Simulation summary

Compound, Space group, Case, Theory, Remark, Result, experiment
YAg8, I4/mmm, "(110) surface, 6.2 Å film", HSE06 hybrid DFT, doubtful: it includes the strain energy of another functional's geometry, surface energy 0.77 J/m², -
Mg1 Rh2 Si1, Fm-3m, -, r2SCAN+D3(BJ)-ATM+SOC, -, calculated band gap 0.00 eV, -
α-Sb2Te3, -, "Ga dopant on a Sb site (GaSb), 1 in every 14 substituted", r2SCAN+D3(BJ), -, substitution energy -0.06 eV, -
Ba3MgGe2, Ibam, "(100) surface, 11.5 Å film", HSE06 hybrid DFT, -, work function 2.66 eV, -
Ga1 La1 Pd1, P-6m2, "Hg dopant on a Ga site (HgGa), 1 in every 12 substituted", DFT-LDA, doubtful: it includes the strain energy of another functional's geometry, substitution energy 0.28 eV, -
Ga3 In1 O8 Pb2, R-3m, -, HSE06 hybrid DFT, -, energy of mixing from PbIn2O4 and PbGa2O4 in the Fd-3m structure -18.73 meV/atom, -
LaYAgAl, P4mm, "(110) surface, 7.6 Å film", rev-vdW-DF2, -, calculated band gap 0.00 eV, -
Ge4Si9C, Cm, -, r2SCAN meta-GGA, -, density of states within about 0.4 eV of the Fermi level 0.059 states/eV per atom, -
CdZn3Se2Te2, Pmm2, "neutral Cd vacancy, 32-atom cell, from the pure elements", optPBE-vdW, doubtful: it includes the strain energy of another functional's geometry, defect formation energy 1.76 eV, -
Ca5 Cu2 In1, Fmmm, "Ga dopant on an In site (GaIn), 1 in every 4 substituted", r2SCAN meta-GGA, -, density of states within about 0.4 eV of the Fermi level 0.615 states/eV per atom, -
I3 Pu1, Cmcm, "neutral vacancy on the Pu sublattice (VPu), 24-atom supercell", PBEsol+U+D3(BJ), -, net spin moment of the cell 23.89 μB; largest spin moment on one atom 4.884 μB, -
Ba8Ca, I4/mmm, -, PET-MAD-S 1.6 (machine-learned potential), -, lowest optical phonon at the zone centre (negative if imaginary) 40.89 cm⁻¹, -
Cd2 Hf1 O6 Ti1, R3, -, DFT (PBEsol), -, onset of strong absorption (10 per μm) 3.470 eV; reflectance at 589 nm 17.85 %; refractive index at 589 nm 2.463; extinction coefficient at 589 nm 0.000; refractive index at 193 nm 2.444; extinction coefficient at 193 nm 1.290, -
ZrSiO4, I41/amd, "Au substituting for Zr, 1 in 6", revM11, "doubtful: the run may have ended in a false, metastable or unconverged electronic or spin state", calculated widest gap near the Fermi level 4.140 eV; calculated gap between filled and empty levels 0.000 eV; net spin moment of the cell 0.500 μB; largest spin moment on one atom 0.276 μB, "undoped ZrSiO4 (body-centred tetragonal, I41/amd): band gap = 6.5 eV (approximate experimental value)"
Hf1 Se8 Sn1 Ta2, P2/m, "neutral Ta on the Se site (TaSe) (next to 1 Sn and 2 Ta), 36-atom supercell", r2SCAN+D3(BJ), -, density of states within about 0.4 eV of the Fermi level 0.273 states/eV per atom, -
Pd2 Si2 Zr1(010) surface, Cmc2_1, d_slab = 5.6 Å, rev-vdW-DF2, doubtful: it includes the strain energy of another functional's geometry, surface energy 2.07 J/m², -
Cr9Li2Si16, P1, close pair, r2SCAN+rVV10, doubtful: it includes the strain energy of another functional's geometry, interaction energy of the pair (negative for attraction) 0.045 eV, -
N6 Ti1 V1 W4, Pm, "neutral C interstitial (C_i), 24-atom cell, chemical potentials of the pure elements", DFT-LDA, doubtful: it includes the strain energy of another functional's geometry, defect formation energy 5.07 eV, -
Al2 In1 Ir3, P4/mmm, "neutral Ir on the Al site (IrAl), 24-atom supercell", HSE06 hybrid DFT, -, density of states within about 0.4 eV of the Fermi level 0.253 states/eV per atom, -
Au2 Zr1(100) surface, I4/mmm, d_slab = 5.3 Å, BEEF-vdW, doubtful, density of states within about 0.2 eV of the Fermi level 0.747 states/eV per atom, -
Br2 O4 Pb2 Sn1 Te1, Amm2, -, MACE-MPA-0 (machine-learned potential), -, shear modulus (Hill average) 19.62 GPa; Young's modulus (Hill average) 51.57 GPa; highest zone-centre vibration of the computed cell 528.7 cm⁻¹; Poisson's ratio (Hill average) 0.314; longitudinal speed of sound in a polycrystal 3.219 km/s; transverse speed of sound in a polycrystal 1.677 km/s, -
Ag4 La1 Sn1, F-43m, "neutral vacancy on the La sublattice (VLa), 24-atom supercell", rSCAN, -, density of states within about 0.4 eV of the Fermi level 0.297 states/eV per atom, -
Au7 La1 Zn5, C2, "Cu dopant on an Au site (CuAu) (next to 9 Au, 1 La and 4 Zn), 1 in every 14 substituted", r2SCAN meta-GGA, -, substitution energy 0.52 eV, -
Cu2 Ga1 Zr1, Fm-3m, "Al dopant on a Ga site (AlGa), 1 in every 8 substituted", DFT-LDA, -, density of states within about 0.4 eV of the Fermi level 0.306 states/eV per atom, -